[SevenNet-0 (machine-learned potential)] TaSTe, free-standing 2D crystal, in-plane strain: +2%, biaxial: min. optical phonon freq. at Γ (imag. as negative) = 76.34 cm⁻¹
[DFT-PBEsol] CsRbO (F-43m, no. 216), -1.5% (001) biaxial strain: min. optical phonon freq. at Γ (imag. as negative) = 96.47 cm⁻¹, mean high-frequency relative permittivity = 4.108
[Stillinger-Weber (force field)] ordered CdTe0.75Se0.25 (P-43m, no. 215), +3% (111) biaxial strain: min. optical phonon freq. at Γ (imag. as negative) = 75.00 cm⁻¹
[DFT-PBE] CuAlTe2 (P3m1), -3% biaxial strain in the (0001) plane: min. optical phonon freq. at Γ (imag. as negative) = 15.06 cm⁻¹
[DFT-PBE] CdBeSeTe (P3m1): min. optical phonon freq. at Γ (imag. as negative) = 48.36 cm⁻¹
[DFT-PBEsol] Ca3CTe (Pm-3m, no. 221): min. optical phonon freq. at Γ (imag. as negative) = 75.97 cm⁻¹
[SevenNet-0 (machine-learned potential)] HfZr2NbO8 (C222, no. 21): min. optical phonon freq. at Γ (imag. as negative) = 56.08 cm⁻¹
[PET-OMat-S (machine-learned potential)] Cu2In2S3Se (C2, no. 5): min. optical phonon freq. at Γ (imag. as negative) = 62.26 cm⁻¹
[MACE-MPA-0 (machine-learned potential)] In3GaTe2Se2 (F222, no. 22): min. optical phonon freq. at Γ (imag. as negative) = -53.70 cm⁻¹
[SevenNet-l3i5 (machine-learned potential)] KScNb2O6 (P4/mmm): min. optical phonon freq. at Γ (imag. as negative) = -249.5 cm⁻¹
[PET-OMat-S (machine-learned potential)] ordered Sc0.5In0.5N (P-6m2, no. 187): min. optical phonon freq. at Γ (imag. as negative) = 136.4 cm⁻¹
[PET-MAD-S 1.6+D3(BJ) (machine-learned potential)] HfSnO4 (Cmmm, no. 65), +1.2% axial strain in the [001] direction: min. optical phonon freq. at Γ (imag. as negative) = 120.7 cm⁻¹